Simulation summary

* MoWGeSi₃ in #8: SevenNet-0 (machine-learned potential) compression modulus 200 GPa
* Ga₃AlAu₂ in #224: SevenNet-l3i5 (machine-learned potential) compression modulus 76 GPa
* Al₃Cu₂Ag in #5: PET-OMat-S (machine-learned potential) compression modulus 100 GPa
* VTiO₄ in #113: GGA-PBEsol compression modulus 234 GPa